Computed values

Calculations on manganese at the iridium position (MnIr) in Ca5Ir3O12 (P-62m) (on 1 of 6 sublattice sites) with r2SCAN+rVV10 (remark: doubtful: the cells may be in different spin or electronic states, so their differences needn't come from the stated change) yield a density of states within about 0.4 eV of the Fermi level of 0.275 states/eV per atom.

With r2SCAN+D3(BJ), we obtain for Zr4I8BrCl3 (Cm) an energy of mixing from ZrI2Cl and ZrI2Br in the Amm2 structure of 0.103 meV/atom.

With HSE06, we obtain for the NbW (110) surface (P4/nmm) (film thickness 11.2 Å) a density of states within about 0.2 eV of the Fermi level of 0.895 states/eV per atom.

With HISS, we obtain for the RhAsS (010) surface (Pca2_1) (film thickness 17.3 Å) an electron affinity of 4.51 eV.

With HSE06, we obtain for LaYSc2O8 (Cm) an onset of strong absorption (10 per μm) of 5.687 eV, a reflectance at 589 nm of 11.35 %, a refractive index at 589 nm of 2.016, an extinction coefficient at 589 nm of 0.000, a refractive index at 193 nm of 2.602 and an extinction coefficient at 193 nm of 0.464.

Calculations on zinc at the copper position (ZnCu) in SrYCuSe3 (Cmcm) (on 1 of 6 sublattice sites) with HSE06 yield a calculated widest gap near the Fermi level of 1.871 eV and a calculated gap between filled and empty levels of 0.000 eV.

Calculations on the In4P3Sb (11-20) surface (R3m) (film thickness 4.3 Å) with r²SCAN yield an ionization potential of 5.44 eV.

With r²SCAN, we obtain for CuAg2InP2O8 (C2/m) a volume of 12.2 Å³ per atom.

Calculations on the (111) surface of Ti6In2N (Fm-3m) (14.3 Å film) with PBEsol yield a surface energy of 1.87 J/m².

Calculations on manganese at the cobalt position (MnCo) (next to 6 Ge and 3 Hf) in HfCoGe (P-62c) (on 1 of 12 sublattice sites) with LDA (remark: doubtful) yield a net spin moment of the cell of 1.056 μB.

With HSE06, we obtain for arsenic at the antimony position (AsSb) (site 3 of 7) in In2Ga5Sb7 (Cm) (on 1 of 21 sublattice sites) a calculated widest gap near the Fermi level of 0.364 eV and a calculated gap between filled and empty levels of 0.364 eV.

With HSE06, we obtain for Na2ThP2 (P-3m1) a volume of 24.4 Å³ per atom.